DFT results

- ML WSe2, one impact of a neutral 35 eV Ar atom, incident along the normal, aimed at a point 0.1 Å from the highest atom, which is Se, on a line that passes 0.10 Å from Se at the top and 1.81 Å from W 1.7 Å below the top, slab at 0 K: DFT (r2SCAN) (remark: not checked against measurements; one trajectory, not a mean) reaction energy for initial slab + free projectile → relaxed slab + outgoing species at rest 5.33 eV
- bare α-quartz SiO2(0001) with a siloxane-bridged termination, one impact of a neutral 50 eV Ar atom, incident along the normal, aimed at a point 0.1 Å from the highest Si atom, on a line that passes 1.57 Å from O at the top and 1.51 Å from O 0.1 Å below the top, slab at 0 K: DFT (r2SCAN) (remark: not checked against measurements; one trajectory, not a mean) reaction energy for initial slab + free projectile → relaxed slab + outgoing species at rest 4.06 eV
- OH/NH-terminated β-Si3N4(0001) (6.0 and 6.0 nm⁻², respectively), one impact of a neutral 50 eV Ar atom, incident along the normal, aimed at a point 0.1 Å from the highest Si atom, on a line that passes 0.96 Å from O 1.2 Å above the top and 1.84 Å from H 1.1 Å above the top, slab at 0 K: r2SCAN+rVV10 on r2SCAN geometries (remark: not checked against measurements; one trajectory, not a mean) reaction energy for initial slab + free projectile → relaxed slab + outgoing species at rest 4.31 eV
- initially bare Si(100), with buckled dimers (p(2×2)), after adding 10.2 Cl per nm², one impact of a neutral 35 eV Ar atom, incident along the normal, aimed at a point 0.1 Å from the middle of the widest gap between the top atoms, on a line that passes 0.29 Å from Cl 1.1 Å below the top and 0.60 Å from Si 3.0 Å below the top, slab at 0 K: DFT (r2SCAN) (remark: not checked against measurements; one trajectory, not a mean) reaction energy for initial slab + free projectile → relaxed slab + outgoing species at rest 5.83 eV
- bare W(100) slab, one impact of a neutral 25 eV He atom, incident along the normal, on a line that passes 1.86 Å from W at the top and 1.91 Å from W at the top, slab at 0 K: PBEsol on r2SCAN geometries (remark: not checked against measurements; one trajectory, not a mean) post-impact energy change, relaxed slab holding the He plus departed species at rest, referenced to the pristine slab plus free projectile 5.86 eV
- HfO2(-111) (monoclinic, fluorinated, 18.3 F/nm²), one impact of a neutral 35 eV Ar atom, incident along the normal, aimed at a point 0.1 Å from the highest atom, which is F, on a line that passes 0.08 Å from F 1.8 Å above the top and 0.69 Å from Hf at the top, slab at 0 K: r2SCAN+rVV10 on r2SCAN geometries (remark: not checked against measurements; one trajectory, not a mean) reaction energy for initial slab + free projectile → relaxed slab + outgoing species at rest 8.22 eV
- ML MoS2, one impact of a neutral 75 eV Ar atom, incident along the normal, aimed at a point 0.1 Å from the highest atom, which is S, on a line that passes 0.10 Å from S at the top and 1.73 Å from Mo 1.6 Å below the top, slab at 0 K: DFT (r2SCAN) (remark: not checked against measurements; a longer run might end differently; one trajectory, not a mean) reaction energy for initial slab + free projectile → relaxed slab + outgoing species at rest 5.81 eV
- (2×1) O overlayer of 0.5 ML coverage on Mo(110), O in threefold hollows, one impact of a neutral 25 eV Xe atom, incident along the normal, aimed at a point 0.1 Å from the highest Mo atom, on a line that passes 1.77 Å from O 1.1 Å above the top and 1.78 Å from O 1.1 Å above the top, slab at 0 K: r2SCAN+rVV10 on r2SCAN geometries (remark: not checked against measurements; one trajectory, not a mean) reaction energy for initial slab + free projectile → relaxed slab + outgoing species at rest 0.43 eV
- bare anatase TiO2(101), one impact of a neutral 25 eV Ar atom, incident along the normal, aimed at a point 0.1 Å from the highest Ti atom, on a line that passes 1.58 Å from O at the top and 0.10 Å from Ti 0.9 Å below the top, slab at 0 K: r2SCAN+rVV10 on r2SCAN geometries (remark: not checked against measurements; one trajectory, not a mean) reaction energy for initial slab + free projectile → relaxed slab + outgoing species at rest 2.65 eV
- bare non-crystalline Al2O3, one impact of a neutral 25 eV Ar atom, incident along the normal, aimed at a point 0.1 Å from the middle of the widest gap between the top atoms, on a line that passes 0.60 Å from O 1.6 Å below the top and 1.78 Å from Al 1.7 Å below the top, slab at 0 K: PBEsol on r2SCAN geometries (remark: not checked against measurements; one trajectory, not a mean; a learned potential made the glass; too near zero to tell its sign) reaction energy for initial slab + free projectile → relaxed slab + outgoing species at rest 0.06 eV
- clean monoclinic ZrO2(-111) surface, one impact of a neutral 25 eV Ar atom, incident along the normal, aimed at a point 0.1 Å from the highest Zr atom, on a line that passes 1.71 Å from O at the top and 0.10 Å from Zr 0.9 Å below the top, slab at 0 K: PBEsol on r2SCAN geometries (remark: not checked against measurements; one trajectory, not a mean; too near zero to tell its sign) reaction energy for initial slab + free projectile → relaxed slab + outgoing species at rest 0.04 eV